Compound, Symmetry, Case, Theory, Remark, Result
GaInO4Zn, P2/m, "vacancy–H complex (V(In)–H(i)), cation-ordered structure, In site coordinated by 6 O, average distance 2.19 Å, total magnetic moment 1 μB for q = +1 and 0 μB for q = 0", DD-r²SCAN, one charge is never the lowest (negative U), configuration-coordinate difference ΔQ between the q = +1 and q = 0 equilibrium geometries 3.55 amu^½ Å; largest atomic displacement between the +1 and 0 charge states 0.25 angstrom
low-cristobalite SiO2 (101) facet terminated by single silanols at 4.9/nm², -, "O atom (in CH3AlClO3; bonded to O and C; accepting an H bond from O) of the adsorbed product of the step O-AlMeCl* + O3 → O-AlCl(CH2-OOOH)* (earlier: AlMe2Cl monomer binds at O-H and loses Me as CH4), adsorbate coverage of 0.61 per nm²", HSE06 ΔSCF on r²SCAN+rVV10 geometries, not checked against measurements; the product may have lower forms, O 1s BE shift (reference: O attached to O in O3 vapor) -1.77 eV
adsorbate-free Ta(110) surface, -, "ordered monolayer of the carboxylic acid C7HF5O2 (R-COOH → RCOO* + ½ H2, R = pentafluorophenyl)", rev-vdW-DF2, "not checked against measurements; a small difference, which magnifies errors; at one density or more, a carboxylate has bent over, and binds through its carbon too", "reaction energy ΔE_r per molecule inserted into the monolayer (from 3.26 to 3.72 molecules/nm², negative if downhill) -1.9 eV; reaction energy ΔE_r per molecule inserted into the monolayer (from 3.72 to 4.35 molecules/nm², negative if downhill) -3.1 eV"
a shorted capacitor of polar (Pca21) Hf0.5Zr0.5O2 (111) between Ir(111) electrodes, -, "6 cation planes thick, ordered alloy, fcc Ir strained to fit the film, abrupt single-domain model, polarization counted from cubic fluorite, with 1/2 O added and 1/2 H added for each outermost cation at its top interface, polarized toward the top interface", TASK on r²SCAN+rVV10 geometries, not checked against measurements, out-of-plane electric field E_z inside the film (negative if antiparallel to P) 5.2 MV/cm
SeZn, -, "Li–N complex (Li(Zn)–N(Se)), lowest-energy configuration for each charge state", r2SCAN, the pair may not be bound; not checked against measurements, "lowest principal value of the force dipole tensor at defect charge q = -2, Fermi level at the top of the valence band (positive when it dilates the crystal) -11.2 eV; median eigenvalue of P_ij for q = -2 and E_F = E_v (positive = lattice expansion) -11.2 eV; highest principal component of the elastic dipole tensor, P_max (charge state -2, Fermi level at the valence band maximum, positive for expansion of the host) -9.7 eV"
gas-phase dissociative electron attachment e⁻ + TeH(OtBu) → Te(OtBu) + H⁻, -, -, PBE0-D3(BJ)//ωB97X-D3(BJ), not checked against measurements, 0 K thermochemical threshold energy 1.94 eV
bixbyite O3Y2, -, "substitutional Al on the Y site (Al(Y)), charge -1, spin 1/2, on the Y site with 6 O at a mean 2.28 Å, about C1 symmetry, nucleus: O with 4 Y at 2.21 to 2.28 Å, 4.14 Å from the atom with the most spin", HSE06, -, isotropic ¹⁷O hyperfine constant A_iso -14.9 MHz; anisotropic part b of the ¹⁷O hyperfine interaction (A∥ = a_iso + 2b) -2.96 MHz; spin-up minus spin-down electron count in the atom's Voronoi cell 0.063 electrons; N_s↑ − N_s↓ in the atom's PAW sphere 0.002 electrons; p-orbital spin population in the atom's PAW sphere 0.011 electrons
wurtzite AlN, P63mc, "O on N's site next to Si on Al's site, charge -1, spin 1/2, about Cs symmetry, nucleus: N with 4 Al at 1.88 to 1.90 Å, 3.62 Å from the atom with the most spin, mean of 2 alike", DD-PBE0 on HSE06 geometries, -, ¹⁴N Fermi contact hyperfine constant 17.8 MHz; ¹⁴N anisotropic hyperfine constant b (A∥ = a + 2b) 1.23 MHz; ¹⁴N quadrupole coupling constant e²qQ/h -0.20 MHz; spin-up minus spin-down electron count in the atom's Voronoi cell 0.033 electrons